Crystal  Space group  System  Theory  Result
beta-oxygen  R-3m, No. 166  -  HSE06+D3(BJ)  largest spin moment on one atom 0.832 μB
FeTeCl7  P1, No. 1  -  LDA  largest spin moment on one atom 3.598 μB
SnMnSr  P4/nmm, No. 129  -  HSE06  largest spin moment on one atom 4.329 μB
stannite-type InMn2CuSe4  -  -1% uniaxial strain parallel to [110]  vdW-DF-C09  largest spin moment on one atom 4.431 μB
C6H15Cl3CuN2O  Pna21  at 1 GPa  r2SCAN+D3(BJ)  largest spin moment on one atom 0.631 μB
Mn2GeCl6  C2/m, No. 12  +−+− spin arrangement  LDA  largest spin moment on one atom 4.380 μB; energy relative to the parallel start -15.24 meV per Mn atom
MoSbF6  R-3  -  WC  largest spin moment on one atom 1.683 μB
La6Mn2InGaS14  P3  spins ferromagnetic  rMS-RPBEl  largest spin moment on one atom 4.350 μB